tetragonal Ba₃Cl₂Lu₂O₅ (space group I4/mmm) was studied in optB86b-vdW, where its calculated bandgap equals 3.5 eV.

Within r2SCAN, Tl3Fe5O9 (space group P-1) is found to have a heat of formation of -1.4 eV per atom.